Calculated properties

compound & system & functional & remark & result \\
\hline
amorphous Si3N4 with 4.3 NH2 and 4.3 NH per nm² & reaction [C2H3O2]* + TiCl4 → Cl* + [C2H3O2]TiCl3 at a full inhibitor layer of acetic acid (bound by AcOH + NH2* → C2H3O2* + NH3; 4.3 per nm²), 1.16 nm² cell, gas at 10 Pa & transition-state theory on optB88-vdW//r2SCAN+rVV10 & not checked against measurements; its edge-sharing tetrahedra may be unusually reactive; one patch of a glass that a learned potential made; the slab has a lower form; with estimated vibrations & log10 of the net rate per site in s⁻¹, ignoring competing reactions (150 °C) -6.3; log10 of the net rate per site in s⁻¹, ignoring competing reactions (250 °C) -5.1; log10 of the net rate per site in s⁻¹, ignoring competing reactions (350 °C) -4.3 \\
amorphous HfO$_{2}$ film surface with an areal OH density of 6.7/nm² & reaction [C2H3O2]* + Ru(EtCp)2 → EtCp* + [C2H3O2]Ru(EtCp)* (Ru(EtCp)2 = bis(ethylcyclopentadienyl)ruthenium) at a full inhibitor layer of acetic acid (bound by AcOH + OH* → C2H3O2* + H2O; 6.7 per nm²), less one molecule per cell,, 1.19 nm² supercell, gas pressure 10 Pa & transition-state theory on HSE06-D3(BJ)//r2SCAN+rVV10 & not checked against measurements; from a constrained structure, not a true saddle; one patch of a glass that a learned potential made; the final products' energy is unknown; with estimated vibrations & log10 of the net rate per site in s⁻¹, ignoring competing reactions (150 °C) -52.3; log10 of the net rate per site in s⁻¹, ignoring competing reactions (250 °C) -42.7; log10 of the net rate per site in s⁻¹, ignoring competing reactions (350 °C) -36.1 \\
clean (0001) facet of Ru & reaction RuCp2 → C10H9Ru* + H* (by C-H scission; RuCp2 = bis(cyclopentadienyl)ruthenium) at a full inhibitor layer of butylphosphonic acid (bound by BuPO3H2 → PC4H10O3* + ½ H2; 5.7 per nm²), less one molecule per cell,, 1.57 nm² supercell, gas pressure 10 Pa & transition-state theory on r2SCAN+rVV10 & not checked against measurements; an unconfirmed saddle; assumes that the H is carried off; the reference layer relaxed to a lower form; the top may be a constrained point on the way into the layer; with estimated vibrations & log10 of the net rate per site in s⁻¹, ignoring competing reactions (150 °C) -16.0; log10 of the net rate per site in s⁻¹, ignoring competing reactions (250 °C) -13.0; log10 of the net rate per site in s⁻¹, ignoring competing reactions (350 °C) -10.9 \\
amorphous SiO$_{2}$ film surface with an areal OH density of 4.1/nm² & reaction O-H* + Ru(acac)3 → O-Ru(acac)2* + Hacac (Ru(acac)3 = tris(acetylacetonato)ruthenium) at a full inhibitor layer of bis(dimethylamino)dimethylsilane (bound by SiMe2(NMe2)2 + H* → SiC4H12N* + C2H7N; 2.1 per nm²), 1.45 nm² supercell, gas pressure 10 Pa & transition-state theory on r2SCAN+rVV10 & not checked against measurements; crowded by its periodic images; one patch of a glass that a learned potential made; the slab has a lower form; with estimated vibrations & log10 of the net rate per site in s⁻¹, ignoring competing reactions (150 °C) -32.5; log10 of the net rate per site in s⁻¹, ignoring competing reactions (250 °C) -27.3; log10 of the net rate per site in s⁻¹, ignoring competing reactions (350 °C) -23.7 \\
bare Mo(110) & reaction Mo(NtBu)2(NMe2)2 → Mo(NtBu)(NMe2)2* + NtBu* (Mo(NtBu)2(NMe2)2 = bis(tert-butylimido)bis(dimethylamido)molybdenum) at a full inhibitor layer of butylphosphonic acid (bound by BuPO3H2 → PC4H10O3* + ½ H2; 5.9 per nm²), 1.54 nm² cell, gas at 10 Pa & transition-state theory on optB88-vdW//r2SCAN+rVV10 & not checked against measurements; a structure isn't fully relaxed; a surface atom is drawn up, over an unknown barrier; from a constrained structure, not a true saddle; its electronic state is in doubt; the final products' energy is unknown; with estimated vibrations & log10 of the net rate per site in s⁻¹, ignoring competing reactions (150 °C) -86.2; log10 of the net rate per site in s⁻¹, ignoring competing reactions (250 °C) -70.9; log10 of the net rate per site in s⁻¹, ignoring competing reactions (350 °C) -60.6 \\
clean (110) facet of W & reaction [C5H14NSi]* + Hf(OtBu)4 → OtBu* + [C5H14NSi]Hf(OtBu)3* (Hf(OtBu)4 = tetrakis(tert-butoxo)hafnium) at a full inhibitor layer of (dimethylamino)trimethylsilane (bound by SiMe3(NMe2) → SiC5H14N* + ½ H2; 2.0 per nm²), 1.48 nm² supercell, gas pressure 10 Pa & transition-state theory on optB88-vdW//r2SCAN+rVV10 & not checked against measurements; from a constrained structure, not a true saddle; the final products' energy is unknown; with estimated vibrations & log10 of the net rate per site in s⁻¹, ignoring competing reactions (150 °C) -29.2; log10 of the net rate per site in s⁻¹, ignoring competing reactions (250 °C) -25.1; log10 of the net rate per site in s⁻¹, ignoring competing reactions (350 °C) -22.2 \\
amorphous Al$_{2}$O$_{3}$ film surface with an areal OH density of 7.2/nm² & reaction SiMe(NMe2)3 → SiMe(NMe2)2* + NMe2* (SiMe(NMe2)3 = tris(dimethylamino)(methyl)silane), 1.11 nm² supercell, gas pressure 10 Pa & transition-state theory on HSE06-D3(BJ)//r2SCAN+rVV10 & r2SCAN+rVV10 missed its lab check on sticking probabilities; a lower path may exist; one patch of a glass that a learned potential made; other bonds change too; the slab has a lower form; with estimated vibrations & log10 of the net rate per site in s⁻¹, ignoring competing reactions (150 °C) -13.6; log10 of the net rate per site in s⁻¹, ignoring competing reactions (250 °C) -12.1; log10 of the net rate per site in s⁻¹, ignoring competing reactions (350 °C) -11.1; log10 of the net rate per site in s⁻¹, ignoring competing reactions (450 °C) -10.4 \\
pristine (100) surface of TiN & reaction iPrOH → C3H7O* + H* (by C-H scission, on the surface's metal atoms; iPrOH = isopropanol), 1.16 nm² supercell, gas pressure 10 Pa & transition-state theory on r2SCAN+rVV10 & this method missed its lab check on sticking probabilities; assumes that the H is carried off; its electronic state is in doubt; with estimated vibrations & log10 of the net rate per site in s⁻¹, ignoring competing reactions (150 °C) -9.1; log10 of the net rate per site in s⁻¹, ignoring competing reactions (250 °C) -7.3; log10 of the net rate per site in s⁻¹, ignoring competing reactions (350 °C) -6.1; log10 of the net rate per site in s⁻¹, ignoring competing reactions (450 °C) -5.2 \\